Simulation summary

Ge(111), with one H on each top Ge atom, etch step (*Ge)SiCl3 + Cl(g) → *Ge• + SiCl4(g) (Cl• breaking the last Si-Ge back bond, from the Si side), 1.25 nm² cell by r2SCAN+rVV10 (remark: not checked against measurements; without the halogen atom's spin-orbit coupling) -> reaction energy (from the separated reactants to the separated products, at the best site found) -1.76 eV
amorphous HfO2 with 6.7 OH per nm², then modified (added HCl: 5.0 per nm²), recoil ejection of HfCl2 from the surface, kick along the outward normal to the group HfCl2 as a whole, which has 4 Hf-O and 1 Hf-Cl bonds to the surface and whose Hf lies 1.85 Å below the highest atom, 1.19 nm² cell at 0 K by r2SCAN molecular dynamics (remark: not checked against measurements; may be off, as the trajectory didn't conserve energy well; a learned potential made the glass) -> outward kinetic energy left to the HfCl3(OH) once it has escaped (estimated after a recoil of 7.127 eV) 0.15 eV
single Pb atom adsorbed on a free-standing 1H-MoS2 monolayer containing one substitutional Re at one Mo site by r2SCAN+rVV10 (remark: not checked against measurements; assumes that the spin changes freely) -> barrier to pass through the sheet from where it lands 6.30 eV
4H-carborundum, scandium on the silicon site neighboring nitrogen on the carbon site, 4H polytype, charge 0, on the C site with 4 Si at 1.88 to 1.90 Å and the Si site with 4 C at 1.88 to 1.89 Å, atom: Sc with 3 C at 2.10 to 2.14 Å and 1 N at 2.11 Å, part of the defect by r²SCAN -> Bader charge of Sc (ground state) 1.74 e
monolayer MoTe2 with an adsorbed In_6 cluster, lowest form found, unreacted with the surface by PBEsol (remark: the same calculation in r2SCAN+rVV10 missed its lab check; the program warned about an electronic state) -> energy to detach one atom as an isolated adatom 1.07 eV
amorphous Ga-Zn oxide (Ga:Zn = 1:5), O atom (bonded to 1 Ga and 2 Zn at 1.84 to 1.94 Å), defect-free, quenched sample 3 by HSE06 on r2SCAN geometries (remark: such values missed their lab check; a learned potential made the glass; the sign means little, as η is near 1) -> quadrupole coupling C_Q of ¹⁷O -4.49 MHz
transition state of the gas-phase addition Mo((CH3)3CN)2Cl2 + SiH4 → MoH(SiH3NC(CH3)3)((CH3)3CN)Cl2, singlet path by ωB97X-D3(BJ) -> Si-H distance (breaking bond) 1.66 Å, Si-H Mayer bond order (breaking bond) 0.49, Mo-H distance (forming bond) 1.90 Å, Mo-H Mayer bond order (forming bond) 0.41, Si-N distance (forming bond) 2.01 Å, Si-N Mayer bond order (forming bond) 0.57
wurtzite AlN [P63mc], Hf on Al's site next to interstitial N, charge +1, C1 but nearly Cs symmetry, local vibrational mode: the only one, mainly a stretch of N-N by r²SCAN (remark: the structure changed as it relaxed) -> share of the mode's kinetic energy (on an N 1.36 Å from the defect's N) 0.51, share of the mode's kinetic energy (on the defect's N) 0.47, angle of the motion from the c axis (for the defect's N) 82 degrees
amorphous indium gallium zinc oxide with an atomic ratio of In:Ga:Zn = 2:1:3, Zn atom (bonded to 4 O at 1.93 to 2.16 Å), defect-free, quenched sample 4 by r²SCAN (remark: such values missed their lab check; a learned potential made the glass) -> quadrupole coupling C_Q of ⁶⁷Zn 22.1 MHz, field-gradient asymmetry η 0.55
amorphous Ga-Zn oxide (Ga:Zn = 2:1), Ga atom (with a share of the trapped electrons; neighbours O at 1.87, 1.90 and 1.91 Å; nearest metal Ga at 2.41 Å; 2.29 Å from the defect) at interstitial H (charge -1; as a hydroxyl; nearest metals Ga at 2.3 Å, Zn at 2.5 Å, Ga at 2.7 Å, Zn at 2.8 Å and Ga at 2.9 Å) by LAK ΔSCF on r2SCAN geometries (remark: not checked against measurements; a learned potential made the glass; metals trap two of the electrons; without the cell's charged background, about 0.2 eV higher per unit of positive charge) -> core-level Ga 2p binding-energy shift (relative to its element's mean in the defect-free film) -0.67 eV
aluminium [#225], random distribution of Hf on the Al sublattice, 12.0 per 100 lattice sites by PBEsol -> density of states at the Fermi level 0.46 states/(eV atom)
amorphous indium gallium zinc oxide with an atomic ratio of In:Ga:Zn = 3:2:1, O atom (bonded to 1 In, 1 Ga and 2 Zn; to 1 Ga and 2 Zn without the defect; 3.68 Å from the defect) at an O vacancy (charge 0; the missing O was bonded to 1 In, 1 Ga and 2 Zn; nearest metals Ga at 1.7 Å, Zn at 2.0 Å, In at 2.4 Å, Zn at 2.5 Å and Ga at 3.2 Å) by LAK on r2SCAN geometries (remark: such values missed their lab check; a learned potential made the glass) -> quadrupole coupling C_Q of ¹⁷O 3.38 MHz
VCl3···SiCl4 product complex formed by gas-phase abstraction from VCl4 by SiCl3, triplet by ωB97X-D3(BJ) -> entropy at 298 K and 1 bar relative to the separated reactants -153.2 J/(mol K), total Hirshfeld charge on the first reactant's atoms -0.24 e, net spin population on the first reactant's atoms 1.99
bare Rh(111), band of the symmetric Rh-N stretch of N bonded to two C and two Rh (mixed with the motion of the slab's own bonds; one mode per cell) at the reacting site before the step NMe2* + H* → HNMe2 (earlier: HNMe2 dissociates at a bond to H), 1.0 nm² cell by r2SCAN+rVV10 (remark: such values missed their lab check in r2SCAN+rVV10) -> harmonic wavenumber 319 cm-1, harmonic wavenumber with D in place of H 295 cm-1
amorphous indium gallium zinc oxide with an atomic ratio of In:Ga:Zn = 1:3:6, O atom (of a hydroxyl; neighbours Zn at 2.01 Å (which has 4 O), In at 2.24 Å (4 O); H at 0.980 Å; 0.98 Å from the defect) at interstitial H (charge -1; as a hydroxyl; nearest metals Zn at 2.5 Å, Zn at 2.6 Å, In at 2.7 Å, In at 2.8 Å and In at 3.1 Å) by LAK ΔSCF on r2SCAN geometries (remark: a learned potential made the glass; metals trap two of the electrons, and in HSE06 such forms are almost never as stable as charge +1; without the cell's charged background, about 0.2 eV higher per unit of positive charge) -> core-level O 1s binding-energy shift (relative to its element's mean in the defect-free film) 0.38 eV
gaseous GeH2(NH2)2, name: diaminogermane by G0W0@ωB97X-D3(BJ)//ωB97X-D3(BJ) -> binding energy of occupied level 1 (counted from the highest, with levels of like energy grouped) 9.9 eV, binding energy of occupied level 2 (counted from the highest, with levels of like energy grouped) 12.4 eV, binding energy of occupied level 3 (counted from the highest, with levels of like energy grouped) 13.4 eV, binding energy of occupied level 4 (counted from the highest, with levels of like energy grouped) 13.4 eV, binding energy of occupied level 5 (counted from the highest, with levels of like energy grouped) 16.5 eV, binding energy of occupied level 6 (counted from the highest, with levels of like energy grouped) 18.3 eV
initially bare Ru(10-10), after adsorbing 6.5 S per nm², removal of one surface atom as Ru(g), 0.92 nm² cell by RPBE//r2SCAN+rVV10 (remark: not checked against measurements; an upper bound; r2SCAN+rVV10's magnetism here may be an artefact) -> removal energy (at the easiest site found, with any ligands taken from the surface) 6.73 eV
cubic dysprosium sesquioxide, lithium on the dysprosium site, on the 8a site with 6 O neighbours at a mean 2.28 Å by DD-RSH-CAM -> emission width at 300 K (electron capture at charge -1) 0.70 eV
α-cristobalite SiO2(101) with single silanols (one OH per surface Si) at 4.9 per nm², reaction O-Zr(NMe2)3* + OH → O-Zr(NMe2)2(NMeCH2)* + H2O (hydrogen abstraction by a radical; following O-H* + Zr(NMe2)4 → O-Zr(NMe2)3* + HNMe2; the grafted Zr is bonded to one O and one OH of the surface), 1.63 nm² cell by r2SCAN+rVV10 (remark: not checked against measurements; the starting surface has a lower form) -> reaction energy (from the separated reactants to the separated products) -1.38 eV, reaction energy (from the separated reactants to the adsorbed products, before desorption) -1.60 eV, desorption energy of the gaseous product 0.22 eV
amorphous-phase Ga2O3, reaction Ga-O + H2S → Ga-SH + H-O of one molecule with one Ga-O bond, at one 1.85 Å bond picked as typical, with the attacked Ga bonded to 5 O, and the leaving O to 2 Ga at an angle of 126° to the bond by PBE0-D3(BJ) on r2SCAN+rVV10 geometries (remark: not checked against measurements; a learned potential made the glass; other bonds change too; the search is unsure in glasses with a metal) -> energy of the molecule beside the bond before it reacts (relative to the free gas and the empty glass) 1.39 eV
decomposition of Al(CH3)2Cl* to Al(CH3)Cl* + CH3* on CO-covered Al/Ni-terminated NiAl(110) at 8.5 CO/nm², 0.94 nm² cell by harmonic transition-state theory on RPBE//rev-vdW-DF2 (remark: the barrier may be too high, as the path starts above the reactants' lowest state; any barrier to entering the layer is left out; may be too fast, as any rise to the separated fragments isn't counted) -> log10 of the reaction probability per collision from the gas (300 °C, if the layer doesn't block it) -23.7
indium monophosphide, antisite phosphorus on the indium sublattice neighboring magnesium on the indium site, charge -1, C1 symmetry, local vibrational mode: the 10th highest of 14 found about its light atoms, mostly of atoms other than the defect's P and Mg, in a phonon gap by r²SCAN (remark: its lab check passed, but had no case like this; further local modes may be missing) -> harmonic wavenumber 264 cm-1
step Al(C2H5)I2* → AlI2* + C2H5* on the (001) surface of η2-CuAl (b < c < a) with Al/Cu termination by rev-vdW-DF2 -> Al-C distance in the transition state (breaking bond) 2.81 Å, magnitude of the transition state's imaginary frequency (rigid slab) 42 cm-1, net Bader charge on the adsorbate in the transition state -0.52 e, zero-point correction to the forward barrier -0.03 eV
aqueous conversion of [Ce(C2H5NO2)2(OH)2(H2O)4]²⁺ (dodecahedral, singlet, ligand bound by 2 carboxyl O, protonated at amine N ×2) to [CeO(C2H5NO2)2(H2O)3]²⁺ (octahedral, singlet, ligand bound by 2 carboxyl O, protonated at amine N ×2), balanced by liquid water; ligand, in any protonation state: glycinate by ωB97M-V/SMD//B3LYP-D4 with 12 explicit outer waters and a learned potential's vibrations (remark: not checked against measurements; unsure by about 10 kJ/mol) -> standard Gibbs energy change at 25 °C 5.0 kJ/mol
monoclinic zirconium(IV) oxide [#14], interstitial oxygen neighboring chlorine on the oxygen site, charge -2, spin 1/2, on the O site with 3 Zr at a mean 2.09 Å, about C1 symmetry, nucleus: Zr with 7 O at 2.06 to 2.28 Å, 3.15 Å from the atom with the most spin by DD-PBE0 on HSE06 geometries -> net spin on the atom (in its Voronoi cell) 0.154 electrons
reaction Mo(C6H6)2* → Mo(C6H6)* + C6H6* on Si-terminated tetragonal MoSi2(112) precovered with 1.2 C6H6 per nm², 1.65 nm² cell by harmonic transition-state theory on r2SCAN+rVV10//rev-vdW-DF2 (remark: the same calculation in rev-vdW-DF2 missed its lab check on clean surfaces' barriers; an adsorbed state may be short-lived; the path may rise further; only an estimate, as no saddle converged; may be too fast, as any rise to the separated fragments isn't counted) -> log10 of the forward rate constant in s⁻¹ (200 °C) 11.8, log10 of the forward rate constant in s⁻¹ (300 °C) 11.8, log10 of the forward rate constant in s⁻¹ (400 °C) 11.8
[Mn(C3H4N2)(H2O)5]²⁺(aq) + C3H4N2(aq) ⇌ [Mn(C3H4N2)2(H2O)4]²⁺(aq) + H2O, ligand, in any protonation state: pyrazole by ωB97M-V/SMD//B3LYP-D4 with 12 explicit outer waters (remark: this method missed its lab check; the method's mean absolute error on like measurements is 2.5 log units) -> log10 of the binding constant at 25 °C 0.3, standard Gibbs energy of reaction at 25 °C -1.5 kJ/mol
homogeneous gas reaction in which TiH3I and BH3 swap ligands to yield TiH4 and BH2I by collision-limit rate theory on PW6B95-D3(BJ)//ωB97X-D3(BJ) (remark: not checked against measurements; no saddle was found, and the real rate may be far lower; the pair may be trapped as a complex) -> log10 of an upper bound on the rate constant in cm³ molecule⁻¹ s⁻¹ (100 °C, high-pressure limit) -26.9, log10 of an upper bound on the rate constant in cm³ molecule⁻¹ s⁻¹ (200 °C, high-pressure limit) -23.2, log10 of an upper bound on the rate constant in cm³ molecule⁻¹ s⁻¹ (300 °C, high-pressure limit) -20.8, log10 of an upper bound on the rate constant in cm³ molecule⁻¹ s⁻¹ (400 °C, high-pressure limit) -19.1
Au [Fm-3m], dissolved Rh by PBEsol on r2SCAN geometries (remark: the same calculation in r2SCAN missed its lab check on differences between solutes) -> equilibrium activation energy of diffusion by vacancies, from its most stable site 2.19 eV
polar orthorhombic (Pca21) HfO2 with Si on 6.25% of the cation sites and Sn on 6.25% of the cation sites, stress-free, one quasi-random Hf28Si2Sn2O64 cell by r2SCAN+rVV10 (remark: the polar phase is strongly distorted) -> mean Bader charge of Si 3.30 e, mean Bader charge of Hf 2.73 e, mean Bader charge of Sn 2.61 e, mean Bader charge of O -1.38 e
gaseous Ru(vtms)(CO)4⁻, doublet, anion of: tetracarbonyl(vinyltrimethylsilane)ruthenium by ωB97X-D3(BJ) -> Hirshfeld charge on the Ru atom 0.24 e, Hirshfeld charge on the vinyltrimethylsilane ligand -0.44 e, least positive Hirshfeld charge on one carbonyl ligand -0.32 e, most positive Hirshfeld charge on one carbonyl ligand -0.15 e, Hirshfeld spin population on the Ru atom 0.22, Hirshfeld spin population on the vinyltrimethylsilane ligand 0.07
TiO2 in the rutile structure with Gd on 1 of the Ti sites and F on 1 of the O sites in 16 formula units, lowest arrangement found, stress-free, space group Cm, the ideal rutile cell's axes a ≤ b by LDA (remark: not checked against measurements; the rutile cell can't hold a distortion that may lower it; the cell is polar, so this may be a frozen ferroelectric's response; undoped rutile TiO2 comes out much too soft; includes local shifts around the defects) -> ionic polarization from formal charges 7.7 μC/cm²